Computed values

La5AgBi3 (P63/mcm) / r2SCAN+rVV10 / Vzz at the Ag nucleus: -5.70 ×10²¹ V/m² / asymmetry parameter of the electric field gradient at Ag: 0.00 / Vzz at the Bi nucleus: -5.28 ×10²¹ V/m² / asymmetry parameter of the electric field gradient at Bi: 0.88 / magnitude of the Bi quadrupole coupling constant: 53.8 MHz / highest nuclear quadrupole resonance frequency of bismuth: 8.38 MHz
Na2SO4 (Cmcm) / r2SCAN / O a-axis RMS displacement at 298 K: 0.141 Å / rms vibrational amplitude of O in the b direction at 298 K: 0.134 Å / u_rms,∥c(O, 298 K): 0.127 Å
amorphous Ba0.6Ca0.4O on top of GaN / r2SCAN (remark: a learned potential made the glass) / dielectric film density: 4.519 g/cm^3 / high-frequency dielectric constant of the insulator: 3.579
Bi2Mg4O9 (P-3c1), Ni substitutional on Mg, Wyckoff 4d, x = 1/3, y = 2/3, z = 0.02, equilibrium with the decomposition phases / r2SCAN with HSE06 band edges / E_f(q = +1, EF = E_VBM): -0.79 eV
zinc-blende aluminium antimonide, O substitutional on Sb / DD-RSH-CAM (remark: further charges may be stable) / (+/-) CTL above the VBM: 0.73 eV / (+/-) CTL below the CBM: 1.08 eV
Sr2TaVO6 (I4/m) / r2SCAN + spin-orbit coupling / magnetocrystalline anisotropy constant: -0.48 MJ/m³ / magnetic anisotropy energy (MAE): -0.37 meV per magnetic atom
Ca4Nb2O9 (P21/c), Cl substitutional on O, on the 4e position, fractional coordinates 0.17, 0.17, 0.55 / r2SCAN with HSE06 band edges (remark: further charges may be stable) / donor ionization energy (+/0): 0.56 eV
Ca2Rh4IrB4 (Fmmm), 193Ir Mössbauer resonance / r2SCAN / nuclear quadrupole splitting of Ir: 4.03 mm/s / Vzz at the Ir nucleus: 25.7 ×10²¹ V/m² / asymmetry parameter of the electric field gradient at Ir: 0.33
Fe2RhPt6 (C2/m) / r2SCAN / asymmetry parameter of the electric field gradient at Rh: 0.11
La2AuGa7 (P-4m2) / r2SCAN / Vzz at the Au nucleus: -18.0 ×10²¹ V/m² / asymmetry parameter of the electric field gradient at Au: 0.00
BaAu2Bi4 (P42/mnm) / r2SCAN+rVV10 / asymmetry parameter of the electric field gradient at Ba: 0.23 / Vzz at the Au nucleus: -1.40 ×10²¹ V/m² / asymmetry parameter of the electric field gradient at Au: 0.90
Sc4IrAl (F-43m) / r2SCAN / Vzz at the Ir nucleus: 30.0 ×10²¹ V/m² / asymmetry parameter of the electric field gradient at Ir: 0.00 / magnitude of the Ir quadrupole coupling constant: 592 MHz / highest nuclear quadrupole resonance frequency of iridium: 296 MHz
HfMoCr (Imma) / r2SCAN + spin-orbit coupling / magnetocrystalline anisotropy constant: 0.47 MJ/m³ / magnetic anisotropy energy (MAE): 0.15 meV per magnetic atom
Bi3(TeO6)(BO3) (P63) / r2SCAN / u_rms,∥c(O, 298 K): 0.106 Å / rms vibrational amplitude of oxygen in a direction perpendicular to c at 298 K: 0.096 Å
ZnMn3O10 (P1) / r2SCAN+U+rVV10 / elastic constant C55: 3.8 GPa / elastic constant C15: -0.4 GPa / elastic constant C16: -0.3 GPa
Sr2SnO4 (distrontium stannate) (Cmce), Gd substitutional on Sr, under the most favorable growth conditions for the defect / r2SCAN with HSE06 band edges / E_f(q = +1, EF = E_VBM): -2.46 eV / E_f(q = 0, EF = E_VBM): 2.13 eV
Cu3Au3Ga2 (R32) / r2SCAN / Vzz at the Au nucleus: -19.4 ×10²¹ V/m² / asymmetry parameter of the electric field gradient at Au: 0.25
Y2Pd3PtIn2 (P3m1) / r2SCAN / Vzz at the Pt nucleus: -3.55 ×10²¹ V/m² / asymmetry parameter of the electric field gradient at Pt: 0.00
Mg2RhPt (P4/mmm) / r2SCAN / Vzz at the Pt nucleus: -8.97 ×10²¹ V/m² / asymmetry parameter of the electric field gradient at Pt: 0.00
MnInAlSe4 (I-4) / r2SCAN+rVV10 / square root of the per-axis mean-square displacement (MSD) of Mn at 0 K: 0.051 Å / square root of the per-axis mean-square displacement (MSD) of In at 0 K: 0.042 Å / square root of the per-axis mean-square displacement (MSD) of Al at 0 K: 0.054 Å / square root of the per-axis mean-square displacement (MSD) of Se at 0 K: 0.046 Å
BaSn2VF8 (P-1) / r2SCAN + spin-orbit coupling / mL(V) with the spin axis along [1 −0.68 0.05]: -0.029 μ_B / mL(V) with the spin axis along [0.80 1 −0.02]: -0.026 μ_B
V2Ni8Pt (C2/m) / r2SCAN / Vzz at the Pt nucleus: -16.1 ×10²¹ V/m² / asymmetry parameter of the electric field gradient at Pt: 0.11
Cs3U2SCl10 (I4/mmm) / r2SCAN+U shifted to the HSE06 gap / limiting efficiency of a 0.5-micrometre-thick solar cell based on the direct absorption spectrum: 16.0 %
GaNbO4 (gallium orthoniobate) (C2/m), Nb vacancy, under the most favorable growth conditions for the defect / r2SCAN with HSE06 band edges (remark: further charges may be stable) / formation energy for EF in the middle of the band gap: 6.20 eV
Sb4SiTe7 (P-3m1), electrons / HSE06 + spin-orbit coupling / S (300 K, doping 1e+21 cm⁻³): -46 μV K⁻¹
PtSi (I4/mcm) / r2SCAN / Vzz at the Pt nucleus: 45.1 ×10²¹ V/m² / asymmetry parameter of the electric field gradient at Pt: 0.25
Ba8Ge2P (C2/m) / r2SCAN / Vzz at the Ge nucleus: 4.73 ×10²¹ V/m² / asymmetry parameter of the electric field gradient at Ge: 0.23 / magnitude of the Ge quadrupole coupling constant: 22.4 MHz / highest nuclear quadrupole resonance frequency of germanium: 3.72 MHz / Vzz at the P nucleus: 3.20 ×10²¹ V/m² / asymmetry parameter of the electric field gradient at P: 0.52
CsAuBr2Cl6 (P1) / r2SCAN+rVV10 / Vzz at the Au nucleus: -2.23 ×10²¹ V/m² / asymmetry parameter of the electric field gradient at Au: 0.66
VPd3 (P63/mmc) / r2SCAN + spin-orbit coupling / orbital magnetic moment of vanadium with spins along c: 0.009 μ_B / mL(V) with spins along the a direction: 0.011 μ_B
Sr2BiV3O11 (P-1), antisite vanadium on the Bi sublattice / r2SCAN with HSE06 band edges (remark: further charges may be stable) / (2+/+) CTL above the VBM: 1.59 eV / (2+/+) CTL below the CBM: 2.46 eV / (+/0) CTL above the VBM: 2.17 eV / donor ionization energy (+/0): 1.88 eV / acceptor ionization energy (0/-): 3.21 eV / (0/-) CTL below the CBM: 0.84 eV
LiH2PO4 (monolithium phosphate) (Pna21), T = 300 K / r2SCAN / lattice contribution to the thermal conductivity parallel to a: 2.9 W/(m·K) / κL,b: 3.6 W/(m·K) / LTC along the c-axis: 3.5 W/(m·K)
MnRuAl12 (Amm2) / r2SCAN / elastic constant C66: 44.5 GPa